ωB97M-V//ωB97X-D3(BJ) run on the gas-phase dissociative ionization e⁻ + TeO2Br2 → TeOBr2 + O⁺ + 2 e⁻ (remark: not checked against measurements) finished: Eth (thermochemical, 0 K) = 15.75 eV
PBE0-D3(BJ)//ωB97X-D3(BJ) run on gas-phase ion-pair formation e⁻ + MnMe(CO) → Mn(CO)⁺ + CH3⁻ + e⁻ (remark: not checked against measurements; a structure keeps a stray imaginary mode) finished: Eth (thermochemical, 0 K) = 9.12 eV
CCSD(T)//ωB97X-D3(BJ) run on WHCl⁻ + Cl dissociation channel of electron attachment to an isolated WHCl₂ molecule (remark: not checked against measurements) finished: Eth (thermochemical, 0 K) = 3.01 eV
r²SCAN-D4//ωB97X-D3(BJ) run on the gas-phase dissociative electron attachment e⁻ + Ni(CO)4 → Ni(CO)3⁻ + CO (remark: not checked against measurements; the double hybrid and the other functionals disagree) finished: Eth (thermochemical, 0 K) = -0.08 eV
r²SCAN-D4//ωB97X-D3(BJ) run on gas-phase ion-pair formation e⁻ + SeMeBr → SeMe⁺ + Br⁻ + e⁻ (remark: not checked against measurements) finished: Eth (thermochemical, 0 K) = 7.71 eV
B2GP-PLYP-D3(BJ)//ωB97X-D3(BJ) run on gas-phase ion-pair formation e⁻ + MeSO3H → SO2(OH)⁻ + CH3⁺ + e⁻, parent molecule: methanesulfonic acid (remark: not checked against measurements) finished: Eth (thermochemical, 0 K) = 9.76 eV
ωB97M-V//ωB97X-D3(BJ) run on gas-phase dissociative electron attachment e⁻ + SbH2(iPr) → SbH(iPr)⁻ + H (remark: not checked against measurements) finished: Eth (thermochemical, 0 K) = 1.61 eV
r²SCAN-D4//ωB97X-D3(BJ) run on gas-phase DEA reaction SiH(NCO) + e⁻ → Si(NCO) + H⁻ (remark: not checked against measurements) finished: Eth (thermochemical, 0 K) = 2.27 eV
r²SCAN-D4//ωB97X-D3(BJ) run on gas-phase ion-pair formation e⁻ + GaBr3(NHMe2) → GaBr3⁻ + HNMe2⁺ + e⁻ (remark: not checked against measurements) finished: Eth (thermochemical, 0 K) = 7.34 eV
B2GP-PLYP-D3(BJ)//ωB97X-D3(BJ) run on gas-phase ion-pair dissociation e⁻ + ZrClBr₃ → ZrBr₃⁺ + Cl⁻ + e⁻ (remark: not checked against measurements) finished: Eth (thermochemical, 0 K) = 9.03 eV
PBE0-D3(BJ)//ωB97X-D3(BJ) run on gas-phase electron-impact dissociative ionization HSO₂ + e⁻ → H⁺ + SO₂ + 2e⁻ (remark: not checked against measurements) finished: Eth (thermochemical, 0 K) = 14.58 eV
B2GP-PLYP-D3(BJ)//ωB97X-D3(BJ) run on gas-phase dissociative ionization e⁻ + MoO2(NMe2)2 → MoO2(NMe2)⁺ + NMe2 + 2 e⁻ (remark: not checked against measurements) finished: Eth (thermochemical, 0 K) = 11.21 eV
B2GP-PLYP-D3(BJ)//ωB97X-D3(BJ) run on gas-phase DEA pathway from W(CF₃)F₅ to the fragment anion CF₃⁻ and its neutral counterpart WF₅ (remark: not checked against measurements) finished: Eth (thermochemical, 0 K) = 0.09 eV
r²SCAN-D4//ωB97X-D3(BJ) run on gas-phase ion-pair dissociation e⁻ + MoBr₂(CO)₄ → MoBr(CO)₄⁺ + Br⁻ + e⁻ (remark: not checked against measurements; a ground state's spin is unsure) finished: Eth (thermochemical, 0 K) = 7.19 eV
r²SCAN-D4//ωB97X-D3(BJ) run on CF₂CN⁺ + F + 2e⁻ channel in electron ionization of gaseous CF₃CN, parent molecule: trifluoroacetonitrile finished: Eth (thermochemical, 0 K) = 14.37 eV
PBE0-D3(BJ)//ωB97X-D3(BJ) run on gas-phase dissociative electron attachment e⁻ + SiCpMe3 → SiMe3⁻ + Cp (remark: not checked against measurements) finished: Eth (thermochemical, 0 K) = 2.38 eV